DFT results

trinickel silicide (space group No. 221), Ir(i) diffusion; r2SCAN; net atomic charge of Ir from Bader analysis, lowest-energy state -0.86 e; Ir magnetic moment in the lowest-energy configuration 0.06 μ_B; ground-state relaxation volume 23.5 Å3; shortest Ir-Si distance in the lowest-energy state 2.51 Å; shortest Ir-Ni distance in the lowest-energy state 2.54 Å